First-principles data

crystal & symmetry & case & theory & result \\
\hline
tetragonal LaFe₂Si₂ & I4/mmm & - & r2SCAN & magnetisation 0.00 T; size of the spin polarisation at Fermi level 0.00 %; lead of parallel spins over the best other order -12 meV per magnetic atom \\
orthorhombic AgBiS₂ & Pnma & neutral missing S atom & r²SCAN+rVV10 & change of the net moment by a vacancy 0.00 μB \\